Calculated properties

crystal, functional, remark, result
film of RhSi (111) on HgF₂ (111), r2SCAN+rVV10 with HSE06 band edges, this method failed a lab check: a barrier's change between two metals on one substrate, n-SBH 0.0607 eV; p-SBH 2.42 eV
NiCl₂ (0001) with a hexagonal BN (0001) overlayer, r2SCAN+rVV10 with HSE06 band edges, -, valence band offset ΔEv (positive if lower in NiCl₂) 0.921 eV; conduction band offset ΔEc (positive if lower in NiCl₂) 2.20 eV
GeSe monolayer contacted by Nb₂CS₂, r2SCAN+rVV10 with HSE06 band edges, "this method failed a lab check: a barrier's change between two contacts, against spectra", n-SBH 1.80 eV; p-SBH 0.0689 eV
Si (100) with a RbHoSe₂ (10-11) overlayer, r2SCAN+rVV10 with HSE06 band edges, 4f levels left out, valence band offset ΔEv (positive if lower in Si) -1.12 eV; conduction band offset ΔEc (positive if lower in Si) 0.332 eV
IrRh/a-Al₂O₃ interface, DFT (r2SCAN), a learned potential made the glass; this method failed a lab check: effective work function on HfO₂, effective work function of the metal on the dielectric 4.90 eV
InGaO₃ (11-20) with a MgO (100) overlayer, r2SCAN+rVV10 with HSE06 band edges, -, valence band offset ΔEv (positive if lower in InGaO₃) 0.239 eV; conduction band offset ΔEc (positive if lower in InGaO₃) 3.63 eV
NbIr₃ (100)/Nb₃Sn (100) interface, r2SCAN+rVV10, -, interfacial work of separation 5.16 J m⁻²; shortest film–substrate distance 2.65 Å; Φ(NbIr₃) − Φ(Nb₃Sn) 0.876 eV
HfRe on amorphous HfO2, DFT (r2SCAN), a learned potential made the glass, "Φm,vac (separated metal slab) 3.53 eV; unrelaxed W_sep 3.54 J m⁻²"